DFT results

Within r²SCAN, monoclinic NbMoO$_2$ in Pm (remark: the magnetic order is undecided) is found to have a magnitude of the spin polarisation of the Fermi-level density of states of 36 %.
Bi2VTe5 in P-1 was studied in r²SCAN+rVV10 (remark: the magnetic order is undecided), where its magnitude of the spin polarisation of the Fermi-level density of states equals 28 %.
Within r²SCAN+U+rVV10, monoclinic V$_2$WO$_7$ in P2$_1$ (remark: the magnetic order is undecided) is found to have a magnitude of the spin polarisation of the Fermi-level density of states of 100 %.
Within r²SCAN+U, trigonal NaGaCr$_2$O$_4$ in P3m1 (remark: the magnetic order is undecided) is found to have a magnitude of the spin polarisation of the Fermi-level density of states of 19 % and an E(lowest non-FM order) − E(FM) of -24 meV per magnetic atom.
Within r²SCAN+rVV10, hexagonal Ca$_5$P$_3$ in P6$_3$/mcm is found to have a magnitude of the spin polarisation of the Fermi-level density of states of 5 %.